Simulation summary

Ir₃Y₂Ge₅ (Ibam, no. 72), crystal structure from r2SCAN, cell edges c, a, b in order of increasing length | r2SCAN + SOC + Boltzmann transport with a constant mean free path (remark: the same calculation in r2SCAN missed its lab check) | apparent carrier density from the size of the mean Hall coefficient at 295 K: 1.71 ×10²² cm⁻³ | Hall mobility at 295 K per nm of mean free path: 0.984 cm²/(V s)
aqueous conversion of [BiCl2(H2O)6]⁺ (dodecahedral, singlet) to [BiCl2(H2O)3]⁺ (square pyramidal, singlet), balanced with H2O(l) | r2SCAN-D4/SMD//B3LYP-D4 with no outer waters (remark: not checked against measurements) | standard Gibbs energy change at 25 °C: 3.9 kJ/mol
the reaction Co(iPr-amd)* → Co(CH3CH(CH3)NC(CH2)NCH(CH3)CH3)* + H* on Si-terminated CoSi2(111), iPr-amd: N,N'-diisopropylacetamidinate | rev-vdW-DF2 | C-H distance in the transition state (breaking bond): 1.65 Å | magnitude of the transition state's imaginary frequency (rigid slab): 1020 cm-1 | net Bader charge on the adsorbate in the transition state: -0.78 e | zero-point correction to the forward barrier: -0.24 eV
clean (111) facet of Cu, reaction SiH2I2 → SiH2I* + I* at a full inhibitor layer of butanethiol (bound by BuSH → C4H9S* + ½ H2; 6.1 per nm²), less one molecule per cell,, 1.48 nm² periodic slab, gas held at 10 Pa | transition-state theory on r2SCAN+rVV10 (remark: not checked against measurements; the product can fall back, so it assumes a further step that takes 1 s; with estimated vibrations) | log10 of the net rate per site in s⁻¹, ignoring competing reactions (250 °C): -7.3 | log10 of the net rate per site in s⁻¹, ignoring competing reactions (400 °C): -8.4 | log10 of the net rate per site in s⁻¹, ignoring competing reactions (550 °C): -9.0